DFT results

Pt_Si in quartz (SiO2) (P3_221) (charge 0, spin 1, about C2 symmetry, nucleus: O with 2 Si at 1.60 to 1.61 Å, 3.99 Å from the atom with the most spin, mean of 2 alike) was studied in HSE, where its ¹⁷O isotropic hyperfine coupling constant equals -1.24 MHz, its anisotropic ¹⁷O hyperfine coupling constant b (A∥ = a + 2b) equals -1.01 MHz, its nuclear quadrupole coupling constant of ¹⁷O equals -5.18 MHz, its asymmetry parameter of the electric-field-gradient (EFG) tensor equals 0.30, its Voronoi atomic spin population ρ equals 0.010 electrons and its PAW-sphere p spin population of the atom equals 0.009 electrons.